Computed values

Si(100)-(2×1), with one NH2 and one H on each dimer, and every NH2 on the same side of the row, reaction N-H* + BCl3 → N-BCl2* + HCl (first ligand exchange), 1.18 nm² cell / r2SCAN+rVV10 (remark: not checked against measurements) / E_ads before reaction (negative = bound) -1.48 eV / ΔE_rxn (separated reactants → separated products) -0.61 eV / reaction energy from isolated reactants to adsorbed products (before desorption) -1.43 eV / volatile by-product desorption energy 0.81 eV
α-cristobalite SiO2(101) with single silanols (one OH per surface Si) at 4.9 per nm², reaction O-H* + Mn(EtCp)2 → O-Mn(EtCp)* + EtCpH (first ligand exchange), slab model with a 1.63 nm² lateral cell / rev-vdW-DF2//r2SCAN+rVV10 (remark: not checked against measurements; the gas's spin state is unsure) / reactant adsorption energy (negative if bound) -2.03 eV / ΔE_rxn from the separated reactants to the separated products -0.27 eV / reaction energy at the most stable site found, from separated reactants to separated products -0.69 eV / reaction energy from separated reactants to adsorbed products, before desorption -1.21 eV